Simulation summary

When the breaking of the Si–N bond of Si(OH)2-NH by a water molecule with the aid of H3PO4 in aqueous medium (silicon nitride modeled as the ring cluster Si(OH)2NH(SiH2NH)) (associative attack at 1 molar etchant, with 3 more water molecules included explicitly) is calculated with PBE0-D3(BJ)/SMD//B3LYP-D4 (remark: this method missed its lab check; ωB97M-V's Si-N barriers are far below those from measured etch rates), the Gibbs energy barrier at 25 °C (largest rise from the reactants or any minimum reached first) is 15.8 kJ/mol and the log10 of the Eyring rate per bond in s⁻¹ (25 °C, 1 mol/L of etchant) is 10.0.
When the aqueous cleavage of the Si-O bond of Si(CH3)(OH)2-OSiH3 (a cluster model of a low-k organosilicate) by water (helped by HF) (3 further explicit waters, etchant at 1 mol/L, an alternative to the lowest path found, associative path) is calculated with PBE0-D3(BJ)/SMD//B3LYP-D4 (remark: this method missed its lab check), the Gibbs energy barrier at 25 °C (largest rise from the reactants or any minimum reached first) is 101.7 kJ/mol.
We ran DLPNO-CCSD(T)/CBS//B3LYP-D4 plus ωB97M-V/SMD solvation on HF-induced cleavage of the Si–H bond in a Si(OSiH3)3-H cluster representing native silicon oxide in water (associative attack at 1 molar etchant, with 3 more water molecules included explicitly) (remark: this method missed its lab check) and found that its Gibbs energy barrier at 25 °C (largest rise from the reactants or any minimum reached first) is 95.3 kJ/mol and its log10 of the Eyring rate per bond in s⁻¹ (25 °C, 1 mol/L of etchant) is -3.9.
We ran PBE0-D3(BJ)/SMD//B3LYP-D4 on the aqueous cleavage of the Si-C bond of Si(OH)3-C≡CH (a cluster model of a low-k film, as made or after a plasma) by water (neat H₂O, 3 added explicit H₂O, associative route other than the lowest-lying one located) (remark: this method missed its lab check) and found that its Gibbs energy barrier at 25 °C (largest rise from the reactants or any minimum reached first) is 104.3 kJ/mol.